Simulation summary

InAuCuPd (F-43m, #216), at 5 GPa by PBE -> DOS near EF (about ±0.2 eV) 0.324 states/eV per atom, mean magnitude of the group velocity on the Fermi surface 11.32 10⁵ m/s
HfWO4 (P-4m2), on the lattice of HfZrO4 by PBE -> DOS near EF (about ±0.2 eV) 0.882 states/eV per atom
Bi2SnCa (P4/mmm, #123) by LAK -> DOS near EF (about ±0.2 eV) 0.487 states/eV per atom
HgZnAu2Ca3Sr3 (Amm2, #38), -2.4% (001) biaxial strain by PBEsol (remark: doubtful) -> DOS near EF (about ±0.2 eV) 0.590 states/eV per atom